rutile TiO2 [P42/mnm], Rh on Ti's site, charge +1, spin 1, about Cs symmetry, nucleus: Ti with 6 O at 1.82 to 2.16 Å, 3.66 Å from the atom with the most spin, mean of 2 alike
functional: HSE
remark: not checked against measurements
⁴⁷Ti quadrupolar coupling constant: -26.1 MHz
EFG asymmetry parameter η: 0.67